Calculated properties

Nb2CN in P-6m2, hexagonal was studied in r2SCAN+D3(BJ)-ATM, where its density of electronic states g(E) within roughly 0.4 eV on either side of the Fermi level equals 0.472 states/eV per atom.
Within r²SCAN, TiMoMn4 in F-43m is found to have a density of electronic states g(E) within roughly 0.4 eV on either side of the Fermi level of 1.345 states/eV per atom.
Within r²SCAN, Zn substituting for Ni (site 4 of 4) in RhCoNi4Al6 in Pmm2 (1 in 8) is found to have a density of electronic states g(E) within roughly 0.4 eV on either side of the Fermi level of 0.379 states/eV per atom, a spin polarisation near the Fermi level of -5.13 %, a total spin moment per cell of 2.163 μB and a largest single-site spin moment (m_max) of 1.002 μB.
A titanium substitutional on hafnium (site 1 of 2) in CaHf4S8 in R-3m, rhombohedral (1 in 8) was studied in r²SCAN, where its density of electronic states g(E) within roughly 0.4 eV on either side of the Fermi level equals 0.348 states/eV per atom.
Within HSE06, In substituting for Zn in Ti2ZnSb3 in P-4m2 (1 in 4) is found to have a density of electronic states g(E) within roughly 0.4 eV on either side of the Fermi level of 0.464 states/eV per atom.
Within r²SCAN, S substituting for O in La4Cu2O in I4/mmm (1 in 5) is found to have a density of electronic states g(E) within roughly 0.4 eV on either side of the Fermi level of 0.808 states/eV per atom.
Within rVV10, a phosphorus substitutional on sulfur (site 2 of 4) in NbWV2S8 in Imm2, orthorhombic (1 in 16) is found to have a density of electronic states g(E) within roughly 0.4 eV on either side of the Fermi level of 0.498 states/eV per atom, a total spin moment per cell of 0.000 μB and a largest single-site spin moment (m_max) of 0.000 μB.
Within HSE06, a lithium substitutional on copper in L10 AuCu (1 in 16) is found to have a density of electronic states g(E) within roughly 0.4 eV on either side of the Fermi level of 0.238 states/eV per atom.